α-cristobalite SiO2(101) surface with 4.9 single silanol groups per nm², Cl atom (in C3H9ClSbSiTe; bonded to Sb) of the adsorbed product of the step O-SbCl2* + Te(SiMe3)2 → O-SbCl(Te(SiMe3))* + SiMe3Cl (earlier: SbCl3 binds at O-H and loses Cl as HCl), coverage = 0.61/nm2 / PBEsol ΔSCF on r²SCAN+rVV10 geometries (remark: its lab check passed, but had no case like this; the product may have lower forms; less sure, as electrons probably drifted into a level that the hole pulls down) / Cl 2p3/2 core ionization energy (relative to the vacuum level of the surface with no adsorbate, calibrated using one experimental peak) 204.32 eV